Simulation summary

crystal & method & smallest bond length between Ni of the adsorbate and Al of the surface [Å] & shortest bond from adsorbate Ni to surface Ni [Å] & smallest bond length between Cl of the adsorbate and Al of the surface [Å] & r$_{max}$(Ni–C), adsorbate-internal bonds [Å] & carbon–hydrogen bond length in the adsorbate [Å] & intramolecular C–C bond length of the adsorbed species [Å] \\
\hline
Ni(C$_2$H$_4$)Cl adsorbate on the Al/Ni-terminated NiAl(110) facet & rev-vdW-DF2 & 2.41 & 2.48 & 2.30 & 2.06 & 1.09 & 1.40 \\